Calculated properties

BaMgTl2Cl6 [R-3], on the lattice of SrMgTl2Cl6; DFT-PBEsol; lowest optical phonon at the zone centre (negative if imaginary): 35.03 cm⁻¹; mean electronic relative permittivity: 3.550; long-wavelength refractive index (mean over directions): 1.884; birefringence (extraordinary less ordinary index): -0.066